Within DFT-r2SCAN, triclinic CuB2S4O16 (space group P-1, triclinic) (temp. 300 K) is found to have a median lifetime of heat-carrying phonons along the direction of highest thermal conductivity of 3.2 ps.

hexagonal La3IrGa3Si2 (space group P-62m, hexagonal) was studied in DFT-r2SCAN, where its iridium electric field gradient (Vzz) equals 3.79 ×10²¹ V/m² and its ηQ(Ir) equals 0.00.

Within r2SCAN + spin-orbit coupling, BaGd2PtO5 (space group P4/mbm) is found to have a Gd orbital magnetic moment (spin quantization axis along c) of 0.016 μ_B and a m_orb(Gd) for M ∥ a of 0.017 μ_B.

Within r2SCAN with HSE06 band edges, a Li antisite on the Hf site in monoclinic lithium hafnate (space group C2/c, monoclinic) (at the chemical potential limit most favorable to the defect) is found to have a formation energy at the VBM for charge state -2 of 6.44 eV and a formation energy at the VBM for charge state -3 of 8.37 eV.

IrMoSe4 (space group P1) was studied in r2SCAN+rVV10, where its single-crystal elastic constant C24 equals 3.4 GPa, its single-crystal elastic constant C25 equals 0.5 GPa, its single-crystal elastic constant C26 equals 0.2 GPa, its single-crystal elastic constant C34 equals 28.2 GPa, its single-crystal elastic constant C35 equals -0.1 GPa and its single-crystal elastic constant C36 equals -1.9 GPa.

Within r2SCAN + spin-orbit coupling, orthorhombic VPd4Au (space group Pmmm, orthorhombic) is found to have a V orbital magnetic moment (spin quantization axis along c) of 0.011 μ_B and a m_orb(V) for M ∥ a of 0.018 μ_B.

Within DFT-r2SCAN, recoil-free γ-ray resonance absorption by gold-197 in orthorhombic Ir3Au2In8 (space group Cmmm, orthorhombic) is found to have an Au quadrupole splitting of 0.44 mm/s, a gold electric field gradient (Vzz) of 4.18 ×10²¹ V/m² and a ηQ(Au) of 0.06.

Within r2SCAN with HSE06 band edges, the Lu3Si5–zinc oxide (10-10) interface (remark: this method failed its lab check) is found to have a Schottky barrier height for electrons of 0.02 eV.

Ni in an interstitial position in anatase titanium dioxide (space group I4_1/amd, tetragonal) was studied in r2SCAN with HSE06 band edges, where its (4+/3+) level relative to the valence band maximum equals 1.01 eV, its (4+/3+) level's depth below the conduction band minimum equals 2.63 eV, its (3+/2+) level relative to the valence band maximum equals 1.81 eV and its (3+/2+) level's depth below the conduction band minimum equals 1.83 eV.

A Be self-interstitial in orthorhombic Be2PN3 (space group Cmc2_1, orthorhombic) was studied in DD-RSH-CAM (remark: further charges may be stable), where its (0/2-) level relative to the valence band maximum equals 6.27 eV, its (0/2-) level's depth below the conduction band minimum equals 1.05 eV, its (2-/4-) level relative to the valence band maximum equals 6.81 eV and its (2-/4-) level's depth below the conduction band minimum equals 0.51 eV.

Within DFT-r2SCAN, alpha-zirconium sulfate (temp. 300 K) is found to have a four-phonon percentage of the total scattering rate of heat-carrying phonons of 22 and a tunnelling contribution as a percentage of thermal conductivity of 33.

Within r2SCAN + spin-orbit coupling, holes in the valence band of orthorhombic ScNiSi3 (space group Cmmm, orthorhombic) (remark: The undoped crystal's own electrons and holes change the coefficient by 10 μV/K or more up to 10²¹ per cm³ at 300 K, up to 10²¹ at 600 K and up to 10²¹ at 900 K, and the second set's often at heavier doping and lower temperature too. Those values hang on the overlap, and on giving electrons and holes the same relaxation time) is found to have a Seebeck coefficient S at T = 600 K and doping concentration 1e+18 cm⁻³ of 5 μV/K, a Seebeck coefficient S at T = 600 K and doping concentration 1e+19 cm⁻³ of 5 μV/K, a Seebeck coefficient S at T = 600 K and doping concentration 1e+20 cm⁻³ of 5 μV/K and a Seebeck coefficient S at T = 600 K and doping concentration 1e+21 cm⁻³ of 4 μV/K.

Within r2SCAN + spin-orbit coupling, holes in the valence band of monoclinic Ta2PdS6 (space group C2/m, monoclinic) (remark: The undoped crystal's own electrons and holes change the coefficient by 10 μV/K or more up to 10²⁰ per cm³ at 300 K, up to 10²⁰ at 600 K and up to 10²⁰ at 900 K, and the second set's often at heavier doping and lower temperature too. Those values, of which some even have their sign reversed, hang on the overlap, and on giving electrons and holes the same relaxation time. r2SCAN can close a real gap. HSE06 gives these bands a gap of 0.32 eV) is found to have a Seebeck coefficient S at T = 600 K and doping concentration 1e+19 cm⁻³ of -5 μV/K.

TiMnGe (space group P-62m) was studied in DFT-r2SCAN, where its Weiss temperature equals 647 K.

C at the O position in orthorhombic Nb2O2(SO4)3 (space group Pna2_1, orthorhombic) (4a (0.21, 0.47, 0.04)) was studied in r2SCAN with HSE06 band edges, where its (-/2-) level's depth below the conduction band minimum equals 0.19 eV.

tetragonal Ca5Au2Sb (space group I4/mcm, tetragonal) was studied in DFT-r2SCAN, where its gold electric field gradient (Vzz) equals -10.3 ×10²¹ V/m², its ηQ(Au) equals 0.01, its modulus of the gold nuclear quadrupole coupling e²Qq/h equals 136 MHz and its max. NQR freq. (Au) equals 68.0 MHz.

Within DFT-HSE06, trigonal K2LiMnCl6 (space group P-3m1, trigonal) is found to have a largest sphere-integrated Mn moment magnitude of 3.93 μ_B.

Within DFT-r2SCAN, recoil-free γ-ray resonance absorption by iridium-193 in triclinic MoNi8Ir2 (space group P-1, triclinic) is found to have an Ir quadrupole splitting of -0.87 mm/s, an iridium electric field gradient (Vzz) of -5.41 ×10²¹ V/m² and a ηQ(Ir) of 0.54.

rhombohedral Mn3PtO8 (space group R-3m, rhombohedral) was studied in r2SCAN+U+rVV10, where its phonon contribution to the Helmholtz free energy (T = 600 K) equals -6 meV/atom.

Holes in the valence band of cubic Cs2PdI6 (space group Fm-3m, cubic) was studied in HSE06 + spin-orbit coupling, where its Seebeck coefficient S at T = 300 K and doping concentration 1e+18 cm⁻³ equals 599 μV/K, its Seebeck coefficient S at T = 300 K and doping concentration 1e+19 cm⁻³ equals 403 μV/K, its Seebeck coefficient S at T = 300 K and doping concentration 1e+20 cm⁻³ equals 218 μV/K and its Seebeck coefficient S at T = 300 K and doping concentration 1e+21 cm⁻³ equals 90 μV/K.

Within DFT-r2SCAN, orthorhombic barium metasilicate (temp. 300 K) is found to have a four-phonon percentage of the total scattering rate of heat-carrying phonons of 10 and a tunnelling contribution as a percentage of thermal conductivity of 20.

Within r2SCAN+U, rhombohedral NiCr3(SO4)6 (space group R3, rhombohedral) (temp. 300 K) is found to have a four-phonon percentage of the total scattering rate of heat-carrying phonons of 17 and a tunnelling contribution as a percentage of thermal conductivity of 33.

Within DFT-r2SCAN, rhombohedral Ti2AuAl3 (space group R-3m, rhombohedral) is found to have a modulus of the gold nuclear quadrupole coupling e²Qq/h of 92.9 MHz and a max. NQR freq. (Au) of 46.5 MHz.

Within HSE06 + spin-orbit coupling, CB electrons in trigonal ordered Mg0.2Zn0.8S (space group P3m1, trigonal) is found to have a Seebeck coefficient S at T = 300 K and doping concentration 1e+18 cm⁻³ of -294 μV/K, a Seebeck coefficient S at T = 300 K and doping concentration 1e+19 cm⁻³ of -118 μV/K and a Seebeck coefficient S at T = 300 K and doping concentration 1e+20 cm⁻³ of -35 μV/K.